Q: What does derived from AMSET without the carriers' screening of phonons (r2SCAN's bands fitted to HSE06's, with spin-orbit coupling), and from the phonons' Boltzmann equation (r2SCAN+rVV10) give for In3AsSe3 [Cm, no. 8]?
A: The peak figure of merit with electrons at 600 K for the lattice scaled from 300 K is 0.201.

Q: What does derived from AMSET without the carriers' screening of phonons (r2SCAN's bands fitted to HSE06's, with spin-orbit coupling), and from the phonons' Boltzmann equation (r2SCAN+rVV10) give for BaAgP [P63/mmc]?
A: The peak figure of merit with electrons at 600 K for the lattice scaled from 300 K is 0.357.

Task: estimate the derived from AMSET without the carriers' screening of phonons (r2SCAN's bands fitted to HSE06's, with spin-orbit coupling), and from the phonons' Boltzmann equation (r2SCAN+rVV10) result for RbInTe2 [I4/mcm, no. 140].
Answer: peak figure of merit with electrons at 600 K for the lattice scaled from 300 K 0.43

Q: What does derived from AMSET without the carriers' screening of phonons (r2SCAN's bands fitted to HSE06's, with spin-orbit coupling), and from the phonons' Boltzmann equation (r2SCAN) give for MgCdSi2P4 [I-4]?
A: The peak figure of merit with electrons at 600 K for the lattice scaled from 300 K is 0.137.

Task: estimate the derived from AMSET without the carriers' screening of phonons (r2SCAN's bands fitted to HSE06's, with spin-orbit coupling), and from the phonons' Boltzmann equation (r2SCAN+rVV10) result for YBi3Te6 [R3m, no. 160].
Answer: peak figure of merit with electrons at 600 K for the lattice scaled from 300 K 0.467

Task: estimate the derived from AMSET without the carriers' screening of phonons (r2SCAN's bands fitted to HSE06's, with spin-orbit coupling), and from the phonons' Boltzmann equation (r2SCAN+rVV10) result for ZnIn2SnP4 [I-4, no. 82] (temperature: 600, bands: hse06, carriers: electrons, doping: 19).
Answer: peak figure of merit with electrons at 600 K for the lattice scaled from 300 K 0.0443

Q: What does derived from AMSET without the carriers' screening of phonons (r2SCAN's bands fitted to HSE06's, with spin-orbit coupling), and from the phonons' Boltzmann equation (r2SCAN) give for Sc3GaS6 [R3, no. 146]?
A: The peak figure of merit with electrons at 600 K for the lattice scaled from 300 K is 0.506.

Task: estimate the derived from AMSET without the carriers' screening of phonons (r2SCAN's bands fitted to HSE06's, with spin-orbit coupling), and from the phonons' Boltzmann equation (r2SCAN) result for Ag2CdSiSeS3 [Cm, no. 8].
Answer: peak figure of merit with electrons at 600 K for the lattice scaled from 300 K 0.54

Q: What does derived from AMSET without the carriers' screening of phonons (r2SCAN's bands fitted to HSE06's, with spin-orbit coupling), and from the phonons' Boltzmann equation (r2SCAN) give for La3SbN2 [P2_1/m, no. 11] (temperature: 300)?
A: The peak figure of merit with electrons at 600 K for the lattice scaled from 300 K is 0.34.

Task: estimate the derived from AMSET without the carriers' screening of phonons (r2SCAN's bands fitted to HSE06's, with spin-orbit coupling), and from the phonons' Boltzmann equation (r2SCAN+rVV10) result for BiGaS3 [P2_1/m, no. 11].
Answer: peak figure of merit with electrons at 600 K for the lattice scaled from 300 K 0.142

Q: What does derived from AMSET without the carriers' screening of phonons (r2SCAN's bands fitted to HSE06's, with spin-orbit coupling), and from the phonons' Boltzmann equation (r2SCAN) give for Cd5TeS4 [I-4m2]?
A: The peak figure of merit with electrons at 600 K for the lattice scaled from 300 K is 0.105.

Q: What does derived from AMSET without the carriers' screening of phonons (r2SCAN's bands fitted to HSE06's, with spin-orbit coupling), and from the phonons' Boltzmann equation (r2SCAN) give for CuMg2GaSe4 [I-4, no. 82] (temperature: 300)?
A: The peak figure of merit with electrons at 600 K for the lattice scaled from 300 K is 0.086.

Q: What does derived from AMSET without the carriers' screening of phonons (r2SCAN's bands fitted to HSE06's, with spin-orbit coupling), and from the phonons' Boltzmann equation (r2SCAN+rVV10) give for MgCd2Se3 [Cmc21] (temperature: 600, bands: hse06, carriers: electrons, doping: 19)?
A: The peak figure of merit with electrons at 600 K for the lattice scaled from 300 K is 0.117.

Task: estimate the derived from AMSET without the carriers' screening of phonons (r2SCAN's bands fitted to HSE06's, with spin-orbit coupling), and from the phonons' Boltzmann equation (r2SCAN) result for MgCdSeS [Pna21] (temperature: 600, bands: hse06, carriers: electrons, doping: 19).
Answer: peak figure of merit with electrons at 600 K for the lattice scaled from 300 K 0.069

Task: estimate the derived from AMSET without the carriers' screening of phonons (r2SCAN's bands fitted to HSE06's, with spin-orbit coupling), and from the phonons' Boltzmann equation (r2SCAN) result for Na2SnS3 [Cmc21].
Answer: peak figure of merit with electrons at 600 K for the lattice scaled from 300 K 0.123

Task: estimate the derived from AMSET without the carriers' screening of phonons (r2SCAN's bands fitted to HSE06's, with spin-orbit coupling), and from the phonons' Boltzmann equation (r2SCAN+D4) result for BiAuSe [Pca2_1, no. 29].
Answer: peak figure of merit with electrons at 600 K for the lattice scaled from 300 K 1.204